Calculated properties

| formula | symmetry | system | theory | result |
|---|---|---|---|---|
| GeSb2SeTe3 | R3m, no. 160 | freestanding sheet, 2 layers | rev-vdW-DF2 | average nearest-neighbor distance 2.935 angstrom; vertical distance between the top and bottom atoms 24.68 angstrom; mean interlayer d-spacing 13.69 angstrom |
| 3R-molybdenum ditelluride | R3m, no. 160 | freestanding sheet, 1 layer | r2SCAN+rVV10 | average nearest-neighbor distance 2.719 angstrom; vertical distance between the top and bottom atoms 3.588 angstrom; unit-cell parameter a 3.539 angstrom |
| W2CoB2 | Immm | (100) surface, 9.5 Å film | PBEsol | average nearest-neighbor distance 2.048 angstrom; film thickness measured between the outermost atomic centers 7.886 angstrom; shortest interatomic distance d_min 1.755 angstrom |
| rutile chromium dioxide | P42/mnm, no. 136 | (100) facet, 4.4 Å film | PBE | average nearest-neighbor distance 1.796 angstrom; film thickness measured between the outermost atomic centers 3.923 angstrom; shortest interatomic distance d_min 1.790 angstrom |
| Cs6O2ICl | P-6m2, no. 187 | (11-20) facet, 8.1 Å film | PBE | average nearest-neighbor distance 2.988 angstrom; film thickness measured between the outermost atomic centers 7.558 angstrom; shortest interatomic distance d_min 2.733 angstrom |
| Ga2AlAs2Sb | Cm, no. 8 | (010) facet, 8.4 Å film | PBE | average nearest-neighbor distance 2.509 angstrom; film thickness measured between the outermost atomic centers 7.067 angstrom; shortest interatomic distance d_min 2.454 angstrom |
| rock-salt SnSe | Fm-3m | (110) surface, 6.3 Å film | r2SCAN | average nearest-neighbor distance 2.917 angstrom; film thickness measured between the outermost atomic centers 4.080 angstrom; shortest interatomic distance d_min 2.887 angstrom |
| Cs3OCl | Pnma | (010) surface, 9.0 Å film | PBE | average nearest-neighbor distance 2.816 angstrom; film thickness measured between the outermost atomic centers 7.745 angstrom; shortest interatomic distance d_min 2.550 angstrom |
| IrCuGe2 | Pnnm, no. 58 | (010) facet, 9.8 Å film | PBEsol | average nearest-neighbor distance 2.452 angstrom; film thickness measured between the outermost atomic centers 8.387 angstrom; shortest interatomic distance d_min 2.396 angstrom |
| CaPd2As2 | I4/mmm, no. 139 | (100) facet, 4.3 Å film | r2SCAN | average nearest-neighbor distance 2.521 angstrom; film thickness measured between the outermost atomic centers 2.559 angstrom; shortest interatomic distance d_min 2.440 angstrom |
| Pt3Pd2 | C2/m | (001) surface, 8.7 Å film | PBEsol | average nearest-neighbor distance 2.676 angstrom; film thickness measured between the outermost atomic centers 7.616 angstrom; shortest interatomic distance d_min 2.656 angstrom |
| PbTe | - | (001) film, about 10 Å thick, with Sn for the outermost Pb | PBEsol | average nearest-neighbor distance 3.086 angstrom; vertical distance between the top and bottom atoms 6.321 angstrom; nearest-neighbour distance from a substitution site to the rest of the slab 3.011 angstrom |
| Mo5As4 | I4/m | (110) surface, 6.8 Å film | PBE | average nearest-neighbor distance 2.563 angstrom; film thickness measured between the outermost atomic centers 4.829 angstrom; shortest interatomic distance d_min 2.526 angstrom |
| tetrataenite (NiFe) | - | (110) facet, 3.5 Å film | PBEsol | average nearest-neighbor distance 2.393 angstrom; film thickness measured between the outermost atomic centers 1.689 angstrom; shortest interatomic distance d_min 2.371 angstrom |
| Hf2ZrS6 | R-3 | sheet, 1 layer | PBE+D3(BJ) | average nearest-neighbor distance 2.543 angstrom; vertical distance between the top and bottom atoms 2.913 angstrom; unit-cell parameter a 6.273 angstrom |
| rock-salt RbCl | Fm-3m | (001) surface, 13.4 Å film | r2SCAN | average nearest-neighbor distance 3.281 angstrom; film thickness measured between the outermost atomic centers 9.882 angstrom; shortest interatomic distance d_min 3.274 angstrom |
| InGaAl2N4 | I-4, no. 82 | (100) facet, 4.5 Å film | r2SCAN | average nearest-neighbor distance 1.805 angstrom; film thickness measured between the outermost atomic centers 3.486 angstrom; shortest interatomic distance d_min 1.507 angstrom |
| B1 magnesium oxide | - | (110) facet, 12.0 Å film | PBE | average nearest-neighbor distance 2.067 angstrom; film thickness measured between the outermost atomic centers 10.43 angstrom; shortest interatomic distance d_min 2.019 angstrom |
| La2Ni2I | P-6m2, no. 187 | (11-20) facet, 8.1 Å film | PBEsol | average nearest-neighbor distance 2.698 angstrom; film thickness measured between the outermost atomic centers 6.422 angstrom; shortest interatomic distance d_min 2.305 angstrom |
| β-gallium(III) oxide | C2/m, no. 12 | (100) facet, 6.1 Å film | PBE | average nearest-neighbor distance 1.888 angstrom; film thickness measured between the outermost atomic centers 4.157 angstrom; shortest interatomic distance d_min 1.872 angstrom |
| Hf2P2S | P-3m1, no. 164 | (11-20) facet, 7.5 Å film | PBEsol | average nearest-neighbor distance 2.421 angstrom; film thickness measured between the outermost atomic centers 6.077 angstrom; shortest interatomic distance d_min 2.263 angstrom |
| PbSbS2Br | C2/m | (100) surface, 20.5 Å film | r2SCAN | average nearest-neighbor distance 2.675 angstrom; film thickness measured between the outermost atomic centers 20.56 angstrom; shortest interatomic distance d_min 2.370 angstrom |
| GaAlNAs | P3m1, no. 156 | (11-20) facet, 7.2 Å film | PBE | average nearest-neighbor distance 2.014 angstrom; film thickness measured between the outermost atomic centers 6.690 angstrom; shortest interatomic distance d_min 1.815 angstrom |
| BiSi2TaO8 | I-4m2, no. 119 | (100) facet, 6.9 Å film | PBE | average nearest-neighbor distance 1.731 angstrom; film thickness measured between the outermost atomic centers 5.899 angstrom; shortest interatomic distance d_min 1.603 angstrom |